DFT results

r²SCAN+rVV10 gives TaBiS4 (space group C2/m) a nearest neighbours (Ta–S) of 2.42 Å and a nearest neighbours (Bi–S) of 2.74 Å.

DFT-r2SCAN predicts that Pu2AsON (space group P3m1) has a nearest neighbours (Pu–N) of 2.27 Å, a nearest neighbours (Pu–O) of 2.30 Å and a nearest neighbours (Pu–As) of 2.96 Å.

r²SCAN+U predicts that VCr2Li3O6 (space group C2/m) has a nearest neighbours (Cr–O) of 2.00 Å, a nearest neighbours (V–O) of 2.01 Å and a nearest neighbours (Li–O) of 2.06 Å.

DFT-r2SCAN predicts that Cr3CoNi12 (space group P4/mmm) has a nearest neighbours (Co–Ni) of 2.46 Å, a nearest neighbours (Ni–Ni) of 2.46 Å and a nearest neighbours (Cr–Ni) of 2.48 Å.

r²SCAN+U gives CrGaMgO4 (space group P4122) a nearest neighbours (Mg–O) of 1.97 Å, a nearest neighbours (Ga–O) of 1.99 Å and a nearest neighbours (Cr–O) of 2.00 Å.

DFT-r2SCAN predicts that MnCoNiGe (space group F-43m) has a nearest neighbours (Co–Ge) of 2.50 Å, a nearest neighbours (Mn–Co) of 2.50 Å and a nearest neighbours (Mn–Ni) of 2.50 Å.

DFT-r2SCAN gives TiYSi (space group Pnma) a nearest neighbours (Ti–Si) of 2.69 Å and a nearest neighbours (Y–Si) of 2.96 Å.

DFT-r2SCAN predicts that PuNa2Se2S (space group C2/m) has a nearest neighbours (Pu–S) of 2.71 Å, a nearest neighbours (Pu–Se) of 2.82 Å, a nearest neighbours (Na–S) of 2.89 Å and a nearest neighbours (Na–Se) of 2.98 Å.